{"compound": "FeNi3S4", "space_group": "P-43m", "method": "MACE-MPA-0 (machine-learned potential)", "K_0 [GPa]": 58}
{"compound": "Ti2Nb2RuAl7", "space_group": "Imm2, No. 44", "method": "PET-OMat-S (machine-learned potential)", "K_0 [GPa]": 130}
{"compound": "AgInSnTe4", "space_group": "I-4", "method": "MACE-MPA-0 (machine-learned potential)", "K_0 [GPa]": 22}
{"compound": "MgIn2GeN4", "space_group": "I-42m", "method": "r²SCAN", "K_0 [GPa]": 149}
{"compound": "ordered Mg0.25Cd0.75Te", "space_group": "P-4m2, No. 115", "method": "PBEsol", "K_0 [GPa]": 40}
{"compound": "LuAsO3", "space_group": "R3m, No. 160", "method": "PBEsol0+SOC", "K_0 [GPa]": 85}
{"compound": "SrLi2Se2", "space_group": "C2/c", "method": "PET-OMat-S (machine-learned potential)", "K_0 [GPa]": 32}
{"compound": "YAgSeTe", "space_group": "R-3m", "method": "MACE-MPA-0+D3(BJ) (machine-learned potential)", "K_0 [GPa]": 55}